Calculations on the reaction Ru(EtCp)2 → C14H17Ru* + H* (by C-H scission; Ru(EtCp)2 = bis(ethylcyclopentadienyl)ruthenium) at a full inhibitor layer of butyltrihydroxysilane (bound by Si(nBu)(OH)3 → SiC4H11O3* + ½ H2; 5.4 per nm²), less one molecule per cell, on clean Cu(111) (1.48 nm² cell) with r²SCAN+rVV10 (remark: not checked against measurements; the inhibitors move aside, over an unknown barrier; the reference layer relaxed to a lower form) yield a ΔE, separated reactants → adsorbed products of 1.96 eV. Calculations on Mo(CO)6 adsorbed on clean Co(0001) (0.84 nm² cell) with r²SCAN+rVV10 (remark: a lower, reacted state exists) yield a shortest distance from the molecule's C to the surface's Co of 1.90 Å, a shortest distance from the molecule's Mo to the surface's Co of 2.62 Å, a shortest distance from the molecule's O to the surface's Co of 2.09 Å, a largest Mo-C bond stretch on adsorption of 11 % and a net charge of the adsorbed molecule by Bader charge analysis of -1.52 e. Calculations on Hf(NO3)4 adsorbed on a full inhibitor layer of (dimethylamino)trimethylsilane (bound by SiMe3(NMe2) + H* → SiC3H9* + C2H7N; 2.5 per nm²) on a-HfO₂ (6.7 OH/nm²) (1.19 nm² cell) with rev-vdW-DF2//r²SCAN+rVV10 (remark: not checked against measurements; it binds more strongly between the inhibitors; one patch of a glass that a learned potential made) yield an energy of molecular adsorption, with negative values meaning bound of -0.56 eV. Calculations on the reaction MoCl5 → MoCl5* (between the inhibitors) at a full inhibitor layer of FC6H4NH2 (bound by FC6H4NH2 → C6H5NF* + ½ H2; 2.7 per nm²) on bare W(110) (1.48 nm² cell) with rev-vdW-DF2//r²SCAN+rVV10 (remark: not checked against measurements; the inhibitors move aside, over an unknown barrier; the top may be a constrained point on the way into the layer) yield a transition-state level, with the zero of energy at the separated reactants of 0.37 eV.